With LAK ΔSCF on r2SCAN geometries, we obtain for an O atom (of a hydroxyl; neighbours Zn at 1.94 Å (which has 4 O), Zn at 1.99 Å (5 O), Zn at 2.07 Å (5 O); H at 0.991 Å; 0.99 Å from the defect) at interstitial H (charge +1; as a hydroxyl; nearest metals Zn at 2.3 Å, Zn at 2.4 Å, Zn at 2.5 Å, Ga at 2.8 Å and Zn at 2.8 Å) in amorphous oxide with a metal composition of In:Ga:Zn = 1:3:6 (remark: a learned potential made the glass; without the cell's charged background, about 0.2 eV higher per unit of positive charge) an oxygen 1s core-level binding energy minus its mean value in the film without defects of 1.73 eV. With r2SCAN+rVV10, we obtain for Y/H co-substituted polar orthorhombic Hf0.5Zr0.5O2, Y at 6.25% of the cation sublattice and H at 3.12% of the anion sublattice (zero stress, one Hf15Zr15Y2O62H2 special quasirandom structure (SQS)) an ECN(Y) of 6.9, a mean bond length around Y of 2.255 Å, an ECN(Hf) of 6.8, a mean bond length around Hf of 2.131 Å, an ECN(Zr) of 6.7 and a mean bond length around Zr of 2.143 Å. With PBEsol ΔSCF on r2SCAN+rVV10 geometries, we obtain for a surface In atom (bonded to 3 P, and to O of the adsorbate; 0.5 Å below the adsorbate-free surface's top heavy atom) beside intact adsorbed RuO4 on bare InP(110) (coverage 0.68 per nm²) (remark: its lab check passed, but had no case like this; partly dissociated, with a bond stretched by over 18%; its calibration, in a metal, may not carry over; at best metastable, as a reacted form is lower) an In 3d5/2 BE (vs. E_vac of the adsorbate-free surface, one-point calibration to experiment) of 449.28 eV. Calculations on the etch step (*O)3SiF + HF(g) + NH3(g) → (*O)2SiF2 + *OH + NH3(g) (HF breaking the Si-O back bond, with NH3 as the proton's relay) on a-SiO2 with a free-OH surface coverage of 1.4 groups/nm² (attack on the 1.66 Å bond of the Si with pre-reaction bonds to F (1.58 Å) and O (1.62, 1.64, 1.66 Å), in a cell of 1.45 nm²) with r2SCAN+rVV10 (remark: one patch of a glass that a learned potential made; one site of one small amorphous model; the saddle covers only a later part of the step; the surface is metastable, as it has a lower form) yield a Si-F distance at the transition state (a bond that the reaction forms) of 1.64 Å, a N-H distance at the transition state (a bond that the reaction forms) of 1.02 Å, a O-H distance at the transition state (a bond that the reaction forms) of 1.50 Å, a fluorine–hydrogen separation in the transition state for the bond that breaks of 2.29 Å, a nitrogen–hydrogen separation in the transition state for the bond that breaks of 1.11 Å and a silicon–oxygen separation in the transition state for the bond that breaks of 2.05 Å. With r²SCAN, we obtain for intergranular diffusion of Nb along the Σ5 (210)[001] symmetrical tilt boundary in fcc Rh (remark: this method missed its lab check) a Nb_Rh–V_Rh pair migration barrier along [001] of 1.25 eV, a Nb_Rh–V_Rh pair migration barrier along [1-20] of 1.51 eV, a migration energy of the Nb interstitial or interstitialcy along [001] of 1.21 eV and a migration energy of the Nb interstitial or interstitialcy along [1-20] of 1.51 eV. With DD-r2SCAN, we obtain for the carbon-aluminum pair (C_{i}–Al_{Si}) in c-Si (M_tot = 0 μ_B at q = +1, M_tot = 1 μ_B at q = 0, metastable state at q = +1) (remark: the same atoms are lower as another defect; one charge would lose its carrier to a band; such values missed their lab check) an E(q = +1, Req of q = 0) − E(q = +1, Req of q = +1) of 0.06 eV, a mean number of phonons emitted (Huang–Rhys factor) on relaxing in charge state +1 from the charge 0 geometry of 3.2, an effective phonon energy ħΩ in charge state +1, along the +1/0 configuration coordinate of 19 meV, an E(q = 0, Req of q = +1) − E(q = 0, Req of q = 0) of 0.08 eV, a mean number of phonons emitted (Huang–Rhys factor) on relaxing in charge state 0 from the charge +1 geometry of 3.6 and an effective phonon energy ħΩ in charge state 0, along the +1/0 configuration coordinate of 21 meV. With r2SCAN with semicore states, we obtain for an O atom (bonded to 4 Zn at 1.93 to 2.09 Å) in amorphous ternary oxide containing indium and zinc in a mole ratio of 1 to 5 (defect-free quenched configuration #5) (remark: such values missed their lab check; a learned potential made the glass) a C_Q (e²qQ/h) of ¹⁷O of -2.51 MHz. With r2SCAN+rVV10, we obtain for one H2 molecule on free-standing monolayer 1H-MoSe2 with O in place of one Se of the upper face (physisorbed at its equilibrium site on the upper side) a largest shift in position of a sheet atom of 0.01 Å and a total magnetization of 0.00 μB. With GGA-PBEsol, we obtain for a kink in the step along [011] on the (100) surface of Al in Fm-3m (unreconstructed, from the vicinal (29 -5 3) surface with kinks 11.4 Å apart and terraces 10.3 Å wide) (remark: the same calculation in r2SCAN+rVV10 missed its lab check; not converged with the slab's thickness or the k-mesh) a formation energy per kink of 140 meV, an estimated mean separation of thermally excited kinks (25 °C, independent-kink approximation) of 33 nm, an estimated mean separation of thermally excited kinks (200 °C, independent-kink approximation) of 4.7 nm and an estimated mean separation of thermally excited kinks (400 °C, independent-kink approximation) of 1.9 nm. With r2SCAN+rVV10//rev-vdW-DF2, we obtain for the decomposition of HCOOH* to COOH* + H* over Mo(321) in the presence of coadsorbed cyclopentadienyl (Cp) at 2.4 nm⁻² (supercell area of 1.67 nm²) (remark: the same calculation in rev-vdW-DF2 missed its lab check on clean surfaces' barriers; the layer has a lower arrangement that the search missed; the barrier may be far too high, as the path may not begin at the reactant's lowest pose; the clean surface's cell may differ in width) a ΔΔE_TS (covered − clean, each vs. gas phase) of 0.47 eV. Calculations on the sulfur-lithium pair (S_{N}–Li_{Ga}) in wurtzite GaN in P63mc (charge +1, spin 1, about Cs symmetry, nucleus: S with 3 Ga at 2.26 to 2.29 Å and 1 Li at 2.29 Å, part of the defect, 3.13 Å from the atom with the most spin) with r2SCAN on HSE06 geometries (remark: the isotropic part lacks core polarization) yield a ³³S Fermi contact hyperfine coupling of 16.5 MHz and an anisotropic ³³S hyperfine parameter b (A∥ = a + 2b) of 3.05 MHz. With r²SCAN, we obtain for hexagonal WC in P-6m2 (isostructural with WC, tensile axis [2-1-10], superposed isotropic pressure held at 8 GPa, remaining stresses relaxed, stress and strain with respect to the hydrostatically compressed crystal) a true stress at 30% elongation of 62.7 GPa.